Relaxed structures from a DFT study of Si2H6 adsorbed on Co/Si-terminated CoSi(100) precovered with 2.6 acac per nm²

They can include metastable forms and reference structures, such as a clean host or a free molecule. Learned potentials proposed many of the starting structures, and made any amorphous part.

A slab (C20Co64H34O8Si66), relaxed in rev-vdW-DF2 with the first 64 atoms held:
192
Lattice="12.4992 0 0 0 12.4992 0 0 0 27.5" pbc="T T F"
Co 0 2.219 6
Co 6.25 2.219 6
Co 3.125 5.344 6
Co 9.374 5.344 6
Co 0 8.469 6
Co 6.25 8.469 6
Co 3.125 11.594 6
Co 9.374 11.594 6
Si 0.983 0 6.055
Si 7.232 0 6.055
Si 4.107 3.125 6.055
Si 10.357 3.125 6.055
Si 0.983 6.25 6.055
Si 7.232 6.25 6.055
Si 4.107 9.374 6.055
Si 10.357 9.374 6.055
Si 4.687 0.58 6.874
Si 10.937 0.58 6.874
Co 2.468 1.562 6.929
Co 8.718 1.562 6.929
Si 1.562 3.704 6.874
Si 7.812 3.704 6.874
Co 5.593 4.687 6.929
Co 11.842 4.687 6.929
Si 4.687 6.829 6.874
Si 10.937 6.829 6.874
Co 2.468 7.812 6.929
Co 8.718 7.812 6.929
Si 1.562 9.954 6.874
Si 7.812 9.954 6.874
Co 5.593 10.937 6.929
Co 11.842 10.937 6.929
Co 4.687 2.468 8.21
Co 10.937 2.468 8.21
Co 1.562 5.593 8.21
Co 7.812 5.593 8.21
Co 4.687 8.718 8.21
Co 10.937 8.718 8.21
Co 1.562 11.842 8.21
Co 7.812 11.842 8.21
Si 0.58 1.562 8.264
Si 6.829 1.562 8.264
Si 3.704 4.687 8.264
Si 9.954 4.687 8.264
Si 0.58 7.812 8.264
Si 6.829 7.812 8.264
Si 3.704 10.937 8.264
Si 9.954 10.937 8.264
Co 5.344 0 9.138
Co 11.594 0 9.138
Si 3.125 0.983 9.084
Si 9.374 0.983 9.084
Co 2.219 3.125 9.138
Co 8.469 3.125 9.138
Si 0 4.107 9.084
Si 6.25 4.107 9.084
Co 5.344 6.25 9.138
Co 11.594 6.25 9.138
Si 3.125 7.232 9.084
Si 9.374 7.232 9.084
Co 2.219 9.374 9.138
Co 8.469 9.374 9.138
Si 0 10.357 9.084
Si 6.25 10.357 9.084
Co 0.007 2.221 10.409
Co 6.274 2.22 10.423
Co 3.14 5.348 10.409
Co 9.392 5.356 10.43
Co 0.001 8.475 10.438
Co 6.28 8.473 10.418
Co 3.14 11.59 10.426
Co 9.393 11.592 10.418
Si 4.121 3.124 10.472
Si 10.353 3.123 10.482
Si 0.98 6.255 10.473
Si 7.247 6.26 10.49
Si 4.117 9.377 10.469
Si 10.356 9.363 10.523
Si 0.98 12.475 10.49
Si 7.241 12.487 10.486
Si 10.943 0.545 11.303
Si 4.714 0.558 11.304
Co 8.721 1.538 11.349
Co 2.468 1.557 11.306
Si 1.582 3.687 11.286
Si 7.835 3.688 11.318
Co 5.585 4.697 11.332
Co 11.847 4.681 11.325
Si 4.716 6.812 11.289
Si 10.948 6.807 11.347
Co 2.465 7.805 11.306
Si 1.56 9.919 11.34
Si 7.836 9.922 11.325
Co 5.603 10.906 11.348
Co 8.739 7.789 11.377
Co 11.852 10.899 11.369
Co 4.729 8.677 12.55
Co 4.72 2.477 12.582
Co 10.953 2.451 12.573
Co 1.602 5.575 12.563
Co 7.844 5.601 12.592
Co 1.586 11.802 12.606
Co 7.838 11.816 12.581
Co 10.972 8.687 12.659
Si 0.602 1.513 12.752
Si 6.832 1.502 12.811
Si 3.701 4.618 12.805
Si 9.956 4.652 12.84
Si 0.58 7.781 12.824
Si 3.713 10.856 12.788
Si 6.836 7.764 12.865
Si 9.983 10.901 12.869
Si 3.182 0.873 13.384
Si 0.081 3.968 13.395
Si 6.322 4.037 13.422
Si 3.188 7.127 13.378
Co 11.63 12.416 13.429
Si 9.446 0.872 13.539
Co 8.441 3.043 13.484
Co 11.641 6.078 13.531
Co 2.268 9.218 13.517
Co 8.478 9.267 13.486
Si 6.317 10.268 13.545
Co 5.31 12.419 13.469
Co 2.238 2.984 13.553
Co 5.315 6.116 13.584
Si 9.489 7.129 13.652
Si 0.09 10.282 13.714
H 1.808 2.471 14.918
H 5.674 6.675 14.964
O 11.794 0.572 15.241
O 9.083 6.82 15.336
O 12.066 6.14 15.41
O 2.385 9.251 15.44
O 8.415 9.576 15.385
O 5.178 12.286 15.444
C 9.449 0.817 15.544
O 8.235 2.847 15.469
C 6.091 10.088 15.513
Si 3.185 3.499 15.594
Si 4.289 5.626 15.581
H 5.559 9.126 15.689
H 3.148 6.608 15.827
C 0.3 10.366 15.812
H 0.62 11.426 15.809
H 9.233 12.274 15.847
C 10.875 1.047 15.938
H 4.241 2.513 16.02
C 8.482 1.794 16.1
C 7.464 9.934 16.111
C 5.302 11.221 16.09
H 7.221 5.085 16.175
C 1.481 9.579 16.244
C 9.148 5.951 16.32
H 10.195 8.683 16.29
C 11.657 5.721 16.529
H 11.832 8.069 16.533
C 11.599 10.208 16.688
H 2.315 3.591 16.834
H 10.843 2.906 16.947
C 10.303 5.442 16.878
C 7.816 5.638 16.918
H 4.999 5.672 16.92
C 11.109 8.806 16.89
H 6.79 0.983 17.06
C 11.228 1.885 17.119
H 7.27 6.57 17.13
H 12.318 1.917 17.248
H 3.509 11.234 17.214
O 10.997 11.153 17.21
H 1.167 5.936 17.259
C 7.71 1.521 17.355
C 4.589 11.136 17.41
C 0.204 5.538 17.603
C 7.741 10.173 17.566
C 1.682 9.213 17.69
H 8.817 10.314 17.731
H 7.393 2.463 17.823
H 0.341 4.465 17.815
H 10.162 4.905 17.819
H 7.895 5.037 17.833
H 2.667 8.752 17.827
H 10.847 8.633 17.945
H 4.775 10.196 17.941
H 7.189 11.045 17.942
H 10.749 1.491 18.029
H 0.912 8.496 18.01
H 4.866 11.991 18.048
H 8.268 0.894 18.064
H 7.392 9.301 18.149
H 1.574 10.098 18.337
H 12.398 6.023 18.544

A slab (C20Co64H34O8Si66), relaxed in rev-vdW-DF2 with the first 64 atoms held:
192
Lattice="12.4992 0 0 0 12.4992 0 0 0 27.5" pbc="T T F"
Co 0 2.219 6
Co 6.25 2.219 6
Co 3.125 5.344 6
Co 9.374 5.344 6
Co 0 8.469 6
Co 6.25 8.469 6
Co 3.125 11.594 6
Co 9.374 11.594 6
Si 0.983 0 6.055
Si 7.232 0 6.055
Si 4.107 3.125 6.055
Si 10.357 3.125 6.055
Si 0.983 6.25 6.055
Si 7.232 6.25 6.055
Si 4.107 9.374 6.055
Si 10.357 9.374 6.055
Si 4.687 0.58 6.874
Si 10.937 0.58 6.874
Co 2.468 1.562 6.929
Co 8.718 1.562 6.929
Si 1.562 3.704 6.874
Si 7.812 3.704 6.874
Co 5.593 4.687 6.929
Co 11.842 4.687 6.929
Si 4.687 6.829 6.874
Si 10.937 6.829 6.874
Co 2.468 7.812 6.929
Co 8.718 7.812 6.929
Si 1.562 9.954 6.874
Si 7.812 9.954 6.874
Co 5.593 10.937 6.929
Co 11.842 10.937 6.929
Co 4.687 2.468 8.21
Co 10.937 2.468 8.21
Co 1.562 5.593 8.21
Co 7.812 5.593 8.21
Co 4.687 8.718 8.21
Co 10.937 8.718 8.21
Co 1.562 11.842 8.21
Co 7.812 11.842 8.21
Si 0.58 1.562 8.264
Si 6.829 1.562 8.264
Si 3.704 4.687 8.264
Si 9.954 4.687 8.264
Si 0.58 7.812 8.264
Si 6.829 7.812 8.264
Si 3.704 10.937 8.264
Si 9.954 10.937 8.264
Co 5.344 0 9.138
Co 11.594 0 9.138
Si 3.125 0.983 9.084
Si 9.374 0.983 9.084
Co 2.219 3.125 9.138
Co 8.469 3.125 9.138
Si 0 4.107 9.084
Si 6.25 4.107 9.084
Co 5.344 6.25 9.138
Co 11.594 6.25 9.138
Si 3.125 7.232 9.084
Si 9.374 7.232 9.084
Co 2.219 9.374 9.138
Co 8.469 9.374 9.138
Si 0 10.357 9.084
Si 6.25 10.357 9.084
Co 0.011 2.216 10.395
Co 6.262 2.213 10.426
Co 3.147 5.36 10.42
Co 9.397 5.352 10.412
Co 0.017 8.466 10.422
Co 6.245 8.471 10.435
Co 3.134 11.611 10.423
Co 9.383 11.611 10.407
Si 0.989 0.018 10.455
Si 7.223 0.001 10.5
Si 4.112 3.119 10.505
Si 10.351 3.113 10.491
Si 0.987 6.249 10.489
Si 7.237 6.253 10.482
Si 10.356 9.354 10.494
Si 4.098 9.359 10.568
Si 10.963 0.549 11.304
Si 4.665 0.594 11.321
Co 2.487 1.556 11.319
Si 1.583 3.659 11.292
Si 7.826 3.684 11.31
Co 11.843 4.644 11.293
Co 5.61 4.655 11.292
Si 4.708 6.834 11.298
Si 10.947 6.805 11.298
Co 8.734 7.794 11.335
Si 1.573 9.921 11.286
Si 7.842 9.934 11.311
Co 11.804 10.91 11.325
Co 8.746 1.547 11.377
Co 2.497 7.773 11.393
Co 5.599 10.875 11.388
Co 7.859 5.58 12.549
Co 1.538 11.816 12.502
Co 10.987 2.422 12.578
Co 1.586 5.511 12.552
Co 10.991 8.686 12.616
Co 7.866 11.853 12.567
Co 4.782 2.545 12.65
Si 0.625 1.488 12.782
Si 6.876 1.575 12.795
Si 6.895 7.791 12.837
Co 4.721 8.681 12.822
Si 9.978 10.915 12.825
Si 3.653 11.113 12.775
Si 3.729 4.639 12.864
Si 9.969 4.652 12.855
Si 0.625 7.781 12.86
Co 5.368 6.179 13.331
Co 5.351 0.022 13.36
Co 11.637 6.153 13.367
Si 0.117 10.25 13.428
Co 2.245 2.971 13.519
Co 8.454 3.045 13.517
Si 0.033 4.013 13.456
Si 3.196 6.983 13.532
Co 8.529 9.281 13.47
Co 2.255 9.367 13.456
Si 6.421 10.327 13.512
Co 11.69 12.352 13.546
Si 9.561 0.862 13.601
Si 6.364 4.1 13.569
Si 9.465 7.107 13.572
Si 3.605 1.249 14.112
H 2.594 3.605 14.845
C 4.827 9.114 14.919
H 11.221 11.859 14.9
O 5.655 10.291 15.037
C 8.139 1.963 15.234
H 12.303 3.577 15.204
O 2.723 7.136 15.177
C 3.412 9.452 15.203
O 9.139 0.983 15.261
O 9.209 6.915 15.31
H 6.6 0.458 15.41
Si 1.114 2.648 15.436
O 6.43 4.387 15.393
C 2.394 8.483 15.361
O 8.566 9.683 15.377
H 11.848 6.159 15.488
Si 12.454 0.559 15.596
C 8.561 3.338 15.552
H 6.538 7.968 15.589
H 3.232 10.441 15.625
H 4.984 7.064 15.738
O 3.442 1.218 15.834
C 5.465 8.052 15.816
C 6.894 1.411 15.887
H 6.047 2.102 15.878
H 0.325 8.262 15.935
H 9.559 3.435 15.991
C 7.567 4.263 15.998
C 10.168 7.289 16.166
H 0.985 12.122 16.179
C 1.257 8.692 16.319
C 11.221 6.262 16.419
C 9.252 9.599 16.429
H 1.095 9.764 16.505
O 3.966 3.965 16.596
H 10.783 5.269 16.588
H 11.488 0.778 16.734
C 10.165 8.529 16.747
H 1.454 3.195 16.795
H 4.772 11.57 16.766
H 7.157 1.176 16.936
H 5.37 8.388 16.869
H 9.284 11.689 16.901
H 7.463 6.135 17.024
C 3.902 1 17.073
C 7.721 5.087 17.231
H 11.903 6.523 17.237
H 1.5 8.194 17.276
C 9.089 10.731 17.411
H 3.112 11.545 17.404
H 10.881 8.714 17.549
C 4.08 12.069 17.464
C 4.076 3.453 17.711
H 8.73 5.019 17.653
H 8.037 10.756 17.741
C 4.134 2.016 17.959
H 6.999 4.712 17.977
H 9.74 10.629 18.288
H 4.468 11.98 18.486
H 4.307 5.382 18.638
C 4.163 4.339 18.945
H 4.404 1.706 18.97
H 3.222 4.261 19.514
H 4.972 4.022 19.622

A slab (C20Co64H34O8Si66), relaxed in rev-vdW-DF2 with the first 64 atoms held:
192
Lattice="12.4992 0 0 0 12.4992 0 0 0 27.5" pbc="T T F"
Co 0 2.219 6
Co 6.25 2.219 6
Co 3.125 5.344 6
Co 9.374 5.344 6
Co 0 8.469 6
Co 6.25 8.469 6
Co 3.125 11.594 6
Co 9.374 11.594 6
Si 0.983 0 6.055
Si 7.232 0 6.055
Si 4.107 3.125 6.055
Si 10.357 3.125 6.055
Si 0.983 6.25 6.055
Si 7.232 6.25 6.055
Si 4.107 9.374 6.055
Si 10.357 9.374 6.055
Si 4.687 0.58 6.874
Si 10.937 0.58 6.874
Co 2.468 1.562 6.929
Co 8.718 1.562 6.929
Si 1.562 3.704 6.874
Si 7.812 3.704 6.874
Co 5.593 4.687 6.929
Co 11.842 4.687 6.929
Si 4.687 6.829 6.874
Si 10.937 6.829 6.874
Co 2.468 7.812 6.929
Co 8.718 7.812 6.929
Si 1.562 9.954 6.874
Si 7.812 9.954 6.874
Co 5.593 10.937 6.929
Co 11.842 10.937 6.929
Co 4.687 2.468 8.21
Co 10.937 2.468 8.21
Co 1.562 5.593 8.21
Co 7.812 5.593 8.21
Co 4.687 8.718 8.21
Co 10.937 8.718 8.21
Co 1.562 11.842 8.21
Co 7.812 11.842 8.21
Si 0.58 1.562 8.264
Si 6.829 1.562 8.264
Si 3.704 4.687 8.264
Si 9.954 4.687 8.264
Si 0.58 7.812 8.264
Si 6.829 7.812 8.264
Si 3.704 10.937 8.264
Si 9.954 10.937 8.264
Co 5.344 0 9.138
Co 11.594 0 9.138
Si 3.125 0.983 9.084
Si 9.374 0.983 9.084
Co 2.219 3.125 9.138
Co 8.469 3.125 9.138
Si 0 4.107 9.084
Si 6.25 4.107 9.084
Co 5.344 6.25 9.138
Co 11.594 6.25 9.138
Si 3.125 7.232 9.084
Si 9.374 7.232 9.084
Co 2.219 9.374 9.138
Co 8.469 9.374 9.138
Si 0 10.357 9.084
Si 6.25 10.357 9.084
Co 0.009 2.221 10.402
Co 6.272 2.222 10.424
Co 3.142 5.348 10.409
Co 9.391 5.356 10.429
Co 0.003 8.476 10.436
Co 6.28 8.472 10.416
Co 3.142 11.591 10.424
Co 9.395 11.6 10.42
Si 4.121 3.124 10.476
Si 10.35 3.129 10.479
Si 0.982 6.256 10.473
Si 7.246 6.259 10.491
Si 4.117 9.374 10.467
Si 10.358 9.363 10.521
Si 0.983 12.475 10.486
Si 7.238 12.493 10.492
Si 10.955 0.548 11.294
Si 4.719 0.557 11.307
Co 2.465 1.559 11.302
Si 1.58 3.689 11.286
Si 7.824 3.686 11.33
Co 5.586 4.692 11.343
Co 11.851 4.685 11.319
Si 4.719 6.808 11.292
Si 10.949 6.81 11.346
Co 2.467 7.806 11.307
Si 1.56 9.918 11.341
Si 7.836 9.918 11.322
Co 5.602 10.904 11.341
Co 8.704 1.55 11.385
Co 8.741 7.787 11.375
Co 11.855 10.901 11.365
Co 4.73 8.676 12.548
Co 4.718 2.469 12.588
Co 10.949 2.454 12.552
Co 1.605 5.574 12.563
Co 7.847 5.598 12.588
Co 1.586 11.805 12.602
Co 7.832 11.808 12.579
Si 0.597 1.52 12.747
Co 10.978 8.69 12.658
Si 3.703 4.614 12.813
Si 9.965 4.671 12.826
Si 0.585 7.785 12.827
Si 3.708 10.853 12.775
Si 6.829 1.501 12.861
Si 6.84 7.761 12.869
Si 9.99 10.885 12.859
Si 3.169 0.875 13.378
Si 0.07 3.974 13.399
Si 6.325 4.038 13.447
Si 3.191 7.126 13.379
Co 11.636 12.422 13.425
Si 9.462 0.823 13.486
Co 2.229 2.987 13.543
Co 8.422 3.075 13.549
Co 11.648 6.085 13.53
Co 2.273 9.217 13.52
Co 8.48 9.261 13.481
Si 6.314 10.258 13.536
Co 5.29 12.4 13.475
Co 5.319 6.113 13.586
Si 9.505 7.13 13.669
Si 0.097 10.294 13.723
H 1.79 2.465 14.902
H 5.681 6.664 14.97
O 11.759 0.618 15.247
O 9.1 6.853 15.347
C 9.422 1.018 15.417
O 9.008 3.398 15.41
O 12.109 6.204 15.406
O 2.378 9.244 15.448
O 8.452 9.675 15.367
O 5.002 12.173 15.429
C 6.118 10.084 15.518
C 8.511 2.215 15.565
Si 3.138 3.508 15.596
Si 4.323 5.599 15.596
H 5.715 9.063 15.694
H 9.003 0.092 15.848
C 0.318 10.409 15.803
H 0.665 11.461 15.788
C 10.83 1.149 15.894
H 3.241 6.618 15.921
H 6.636 1.184 15.962
H 4.139 2.487 16.064
C 7.51 10.098 16.072
C 5.215 11.127 16.083
C 1.476 9.595 16.244
C 7.22 2.042 16.322
H 6.594 2.941 16.256
H 7.263 5.274 16.316
H 10.163 8.839 16.266
C 9.209 6.078 16.403
H 11.764 8.153 16.53
C 11.724 5.853 16.558
C 11.622 10.296 16.702
H 2.235 3.648 16.803
H 10.93 3.01 16.871
H 5.085 5.546 16.903
C 11.069 8.916 16.884
C 10.383 5.635 16.974
C 7.894 5.796 17.049
C 11.159 1.954 17.102
H 1.259 6.061 17.221
H 7.38 6.74 17.293
O 11.091 11.26 17.259
H 12.219 1.842 17.361
H 7.466 1.866 17.388
C 7.816 10.635 17.436
C 4.548 10.993 17.42
H 3.536 11.418 17.366
H 7.403 11.654 17.537
C 0.303 5.68 17.601
H 8.899 10.67 17.611
C 1.652 9.229 17.693
H 0.434 4.609 17.826
H 2.573 8.65 17.829
H 4.512 9.951 17.758
H 10.521 1.655 17.949
H 10.267 5.151 17.946
H 10.781 8.745 17.931
H 7.988 5.181 17.952
H 0.8 8.63 18.043
H 7.322 10.02 18.208
H 5.102 11.582 18.171
H 1.671 10.136 18.319
H 0.033 6.182 18.543

A slab (C20Co64H34O8Si66), relaxed in rev-vdW-DF2 with the first 64 atoms held:
192
Lattice="12.4992 0 0 0 12.4992 0 0 0 27.5" pbc="T T F"
Co 0 2.219 6
Co 6.25 2.219 6
Co 3.125 5.344 6
Co 9.374 5.344 6
Co 0 8.469 6
Co 6.25 8.469 6
Co 3.125 11.594 6
Co 9.374 11.594 6
Si 0.983 0 6.055
Si 7.232 0 6.055
Si 4.107 3.125 6.055
Si 10.357 3.125 6.055
Si 0.983 6.25 6.055
Si 7.232 6.25 6.055
Si 4.107 9.374 6.055
Si 10.357 9.374 6.055
Si 4.687 0.58 6.874
Si 10.937 0.58 6.874
Co 2.468 1.562 6.929
Co 8.718 1.562 6.929
Si 1.562 3.704 6.874
Si 7.812 3.704 6.874
Co 5.593 4.687 6.929
Co 11.842 4.687 6.929
Si 4.687 6.829 6.874
Si 10.937 6.829 6.874
Co 2.468 7.812 6.929
Co 8.718 7.812 6.929
Si 1.562 9.954 6.874
Si 7.812 9.954 6.874
Co 5.593 10.937 6.929
Co 11.842 10.937 6.929
Co 4.687 2.468 8.21
Co 10.937 2.468 8.21
Co 1.562 5.593 8.21
Co 7.812 5.593 8.21
Co 4.687 8.718 8.21
Co 10.937 8.718 8.21
Co 1.562 11.842 8.21
Co 7.812 11.842 8.21
Si 0.58 1.562 8.264
Si 6.829 1.562 8.264
Si 3.704 4.687 8.264
Si 9.954 4.687 8.264
Si 0.58 7.812 8.264
Si 6.829 7.812 8.264
Si 3.704 10.937 8.264
Si 9.954 10.937 8.264
Co 5.344 0 9.138
Co 11.594 0 9.138
Si 3.125 0.983 9.084
Si 9.374 0.983 9.084
Co 2.219 3.125 9.138
Co 8.469 3.125 9.138
Si 0 4.107 9.084
Si 6.25 4.107 9.084
Co 5.344 6.25 9.138
Co 11.594 6.25 9.138
Si 3.125 7.232 9.084
Si 9.374 7.232 9.084
Co 2.219 9.374 9.138
Co 8.469 9.374 9.138
Si 0 10.357 9.084
Si 6.25 10.357 9.084
Co 0.014 2.214 10.405
Co 6.26 2.219 10.424
Co 3.14 5.35 10.419
Co 9.401 5.359 10.42
Co 0.019 8.476 10.42
Co 6.26 8.465 10.416
Co 3.132 11.602 10.425
Co 9.391 11.612 10.407
Si 0.99 0.001 10.488
Si 7.229 0.007 10.491
Si 4.102 3.119 10.509
Si 10.353 3.115 10.499
Si 0.993 6.239 10.493
Si 7.241 6.253 10.482
Si 4.108 9.362 10.495
Si 10.355 9.368 10.503
Si 4.672 0.568 11.3
Si 10.954 0.56 11.305
Co 2.47 1.543 11.348
Si 1.582 3.685 11.307
Si 7.835 3.688 11.32
Co 11.857 4.638 11.3
Co 5.6 4.656 11.302
Si 4.681 6.811 11.309
Si 10.96 6.806 11.294
Co 2.49 7.783 11.324
Si 1.595 9.93 11.319
Si 7.818 9.932 11.302
Co 5.59 10.894 11.301
Co 11.824 10.939 11.323
Co 8.729 1.545 11.392
Co 8.748 7.795 11.381
Co 7.873 5.599 12.549
Co 7.853 11.814 12.542
Co 10.973 2.427 12.589
Co 4.715 2.473 12.626
Co 1.619 5.576 12.6
Co 4.728 8.727 12.619
Co 10.993 8.706 12.626
Co 1.608 11.839 12.595
Si 0.6 1.506 12.814
Si 6.853 1.564 12.824
Si 0.628 7.746 12.783
Si 6.844 7.808 12.77
Si 3.713 10.915 12.847
Si 3.728 4.675 12.894
Si 9.976 4.666 12.873
Si 9.961 10.893 12.859
Co 5.375 12.451 13.328
Si 6.344 4.085 13.447
Co 5.392 6.179 13.375
Co 11.643 6.168 13.364
Si 0.073 10.278 13.399
Co 2.243 2.993 13.487
Co 8.445 3.078 13.546
Si 0.067 4.044 13.49
Co 2.202 9.251 13.469
Co 8.409 9.299 13.507
Si 6.321 10.33 13.539
Si 9.496 0.841 13.569
Si 9.562 7.117 13.59
Co 11.657 12.37 13.566
Si 3.287 0.897 13.735
Si 3.27 7.179 13.655
H 2.756 3.402 14.853
H 11.197 11.873 14.921
O 8.966 0.827 15.197
H 12.337 3.649 15.171
O 9.09 7.229 15.242
C 8.075 8.195 15.213
C 8.249 2.03 15.347
H 6.55 6.658 15.339
O 1.357 9.181 15.313
Si 1.168 2.67 15.425
O 3.459 7.089 15.416
O 6.331 10.602 15.415
O 3.098 0.72 15.472
C 9.03 3.213 15.532
C 8.475 9.575 15.519
Si 12.31 0.69 15.623
H 6.388 0.967 15.569
H 10.111 3.045 15.553
H 3.83 10.621 15.648
C 6.81 7.621 15.819
H 5.946 8.292 15.778
C 6.929 1.814 16.023
H 6.298 2.706 15.993
H 11.25 8.461 16.003
H 9.468 9.705 15.959
C 7.465 10.461 16.015
C 0.857 8.407 16.196
C 8.595 4.336 16.389
H 10.517 5.324 16.418
C 3.555 0.054 16.538
C 2.76 6.785 16.488
H 2.304 10.843 16.491
C 3.376 11.076 16.542
H 0.619 12.234 16.455
H 11.225 1.143 16.565
O 7.424 4.67 16.569
C 12.008 8.804 16.732
O 4.028 2.94 16.81
H 1.474 3.292 16.761
C 1.486 7.264 16.753
H 11.938 9.9 16.802
H 7.037 7.361 16.869
H 3.742 4.946 17.018
H 7.116 1.563 17.083
C 9.733 5.013 17.129
H 8.498 11.954 17.09
C 7.69 11.224 17.272
H 3.814 10.617 17.438
C 3.49 5.928 17.459
C 4.084 0.715 17.617
H 0.994 6.837 17.627
H 6.782 11.758 17.576
C 4.313 2.142 17.712
H 9.367 5.886 17.68
H 4.454 6.408 17.698
H 11.779 8.343 17.701
H 10.194 4.29 17.824
H 8.028 10.546 18.071
H 2.92 5.774 18.384
H 4.372 0.099 18.47
H 5.658 3.466 18.734
C 4.947 2.668 18.99
H 5.449 1.886 19.575
H 4.157 3.111 19.619

A slab (C20Co64H34O8Si66), relaxed in rev-vdW-DF2 with the first 64 atoms held:
192
Lattice="12.4992 0 0 0 12.4992 0 0 0 27.5" pbc="T T F"
Co 0 2.219 6
Co 6.25 2.219 6
Co 3.125 5.344 6
Co 9.374 5.344 6
Co 0 8.469 6
Co 6.25 8.469 6
Co 3.125 11.594 6
Co 9.374 11.594 6
Si 0.983 0 6.055
Si 7.232 0 6.055
Si 4.107 3.125 6.055
Si 10.357 3.125 6.055
Si 0.983 6.25 6.055
Si 7.232 6.25 6.055
Si 4.107 9.374 6.055
Si 10.357 9.374 6.055
Si 4.687 0.58 6.874
Si 10.937 0.58 6.874
Co 2.468 1.562 6.929
Co 8.718 1.562 6.929
Si 1.562 3.704 6.874
Si 7.812 3.704 6.874
Co 5.593 4.687 6.929
Co 11.842 4.687 6.929
Si 4.687 6.829 6.874
Si 10.937 6.829 6.874
Co 2.468 7.812 6.929
Co 8.718 7.812 6.929
Si 1.562 9.954 6.874
Si 7.812 9.954 6.874
Co 5.593 10.937 6.929
Co 11.842 10.937 6.929
Co 4.687 2.468 8.21
Co 10.937 2.468 8.21
Co 1.562 5.593 8.21
Co 7.812 5.593 8.21
Co 4.687 8.718 8.21
Co 10.937 8.718 8.21
Co 1.562 11.842 8.21
Co 7.812 11.842 8.21
Si 0.58 1.562 8.264
Si 6.829 1.562 8.264
Si 3.704 4.687 8.264
Si 9.954 4.687 8.264
Si 0.58 7.812 8.264
Si 6.829 7.812 8.264
Si 3.704 10.937 8.264
Si 9.954 10.937 8.264
Co 5.344 0 9.138
Co 11.594 0 9.138
Si 3.125 0.983 9.084
Si 9.374 0.983 9.084
Co 2.219 3.125 9.138
Co 8.469 3.125 9.138
Si 0 4.107 9.084
Si 6.25 4.107 9.084
Co 5.344 6.25 9.138
Co 11.594 6.25 9.138
Si 3.125 7.232 9.084
Si 9.374 7.232 9.084
Co 2.219 9.374 9.138
Co 8.469 9.374 9.138
Si 0 10.357 9.084
Si 6.25 10.357 9.084
Co 0.005 2.22 10.413
Co 6.27 2.221 10.419
Co 3.14 5.361 10.421
Co 9.387 5.356 10.418
Co 0.013 8.459 10.422
Co 6.244 8.457 10.432
Co 3.143 11.604 10.402
Co 9.399 11.614 10.418
Si 0.987 0.012 10.458
Si 7.241 0.004 10.482
Si 4.105 3.127 10.494
Si 10.348 3.124 10.508
Si 0.978 6.25 10.502
Si 7.233 6.247 10.5
Si 4.101 9.333 10.542
Si 10.356 9.357 10.499
Si 4.711 0.579 11.262
Si 10.951 0.568 11.299
Si 1.568 3.672 11.313
Si 7.825 3.693 11.323
Co 5.599 4.648 11.298
Co 11.839 4.644 11.311
Si 4.697 6.827 11.304
Si 10.936 6.811 11.3
Co 8.733 7.789 11.348
Si 1.57 9.936 11.29
Si 7.846 9.928 11.307
Co 5.609 10.85 11.348
Co 11.846 10.897 11.289
Co 2.493 1.547 11.355
Co 8.737 1.56 11.387
Co 2.49 7.784 11.393
Co 1.593 11.868 12.511
Co 7.867 11.855 12.543
Co 4.726 2.495 12.608
Co 10.97 2.47 12.625
Co 1.575 5.534 12.567
Co 7.849 5.577 12.585
Co 10.986 8.716 12.622
Si 0.584 1.562 12.748
Si 3.687 11.006 12.707
Si 6.849 1.578 12.794
Si 6.885 7.78 12.844
Co 4.711 8.681 12.826
Si 9.987 10.938 12.836
Si 3.709 4.616 12.883
Si 9.967 4.662 12.898
Si 0.62 7.812 12.866
Co 5.349 6.172 13.337
Co 11.62 6.195 13.341
Co 5.395 12.461 13.274
Si 0.11 10.318 13.423
Co 11.657 12.424 13.38
Co 2.167 2.988 13.522
Si 3.186 6.993 13.538
Co 8.52 9.293 13.454
Co 2.241 9.387 13.474
Si 6.414 10.326 13.496
Si 3.327 0.88 13.571
Si 9.563 0.875 13.622
Co 8.402 3.057 13.552
Si 0.058 4.055 13.584
Si 6.295 4.065 13.554
Si 9.482 7.141 13.63
C 4.805 9.158 14.935
O 5.637 10.324 15.02
O 2.841 0.838 15.224
C 1.833 1.817 15.203
C 8.088 1.936 15.241
O 2.726 7.178 15.194
C 3.392 9.504 15.225
H 0.294 0.291 15.264
O 9.153 1.016 15.291
O 8.474 9.802 15.325
H 6.685 0.294 15.377
O 6.205 4.227 15.4
O 9.159 6.975 15.366
C 2.371 8.53 15.364
O 0.111 4.209 15.466
C 2.253 3.171 15.566
C 8.403 3.325 15.613
H 6.52 8.02 15.604
H 3.222 10.501 15.648
C 0.561 1.233 15.792
C 6.855 1.282 15.837
H 5.942 1.881 15.753
H 12.2 1.909 15.78
H 4.974 7.116 15.762
C 5.45 8.105 15.838
H 3.257 3.269 15.989
C 1.279 4.094 16.03
C 7.343 4.179 16.035
H 0.313 8.224 15.964
H 9.382 3.487 16.077
H 11.634 6.175 16.088
C 1.225 8.726 16.319
C 9.938 7.404 16.361
H 1.008 9.797 16.448
C 9.019 9.734 16.455
H 0.788 0.944 16.835
H 1.934 5.949 16.77
H 7.077 1.102 16.906
H 7.441 6.117 16.902
C 10.899 6.396 16.883
H 5.359 8.45 16.888
C 9.858 8.66 16.902
H 9.127 11.815 16.93
H 10.4 5.439 17.091
H 4.847 11.747 17.095
C 1.579 4.985 17.182
C 7.428 5.064 17.23
H 1.491 8.305 17.307
C 8.752 10.885 17.389
H 7.661 11.003 17.492
H 4.516 2.876 17.78
H 2.373 4.568 17.815
H 6.519 4.924 17.835
H 8.314 4.859 17.84
H 0.676 5.173 17.776
H 11.43 6.749 17.776
H 10.441 8.842 17.806
H 2.595 12.099 17.991
Si 4.057 12.208 18.27
H 9.202 10.74 18.379
Si 4.635 1.894 18.9
H 6.05 1.933 19.384
H 4.368 11.321 19.437
H 3.757 2.366 20.016
